First-principles data

HSE06 gives CrIrGa$_2$ (Fm-3m) a net spin moment of 0.84 μ_B/atom.
HSE06 predicts that the CaLa$_2$Ru(100) surface (C2/m) (18.8 Å film) has a density of states within about 0.2 eV of the Fermi energy of 0.544 states/eV per atom.